Calculated properties

When a Zn atom (bonded to 4 O; 3.46 Å from the defect) at an O vacancy (charge 0; the missing O was bonded to 2 Ga and 1 Zn; nearest metals Zn at 1.4 Å, Ga at 1.6 Å, Ga at 2.6 Å, Ga at 3.2 Å and Zn at 3.5 Å) in amorphous InGaZnO4 cooled from the melt at 3 K/ps is calculated with r2SCAN (remark: such values missed their lab check; a learned potential made the glass), the electric quadrupole interaction constant C_Q(⁶⁷Zn) is 12.7 MHz and the EFG tensor asymmetry is 0.71.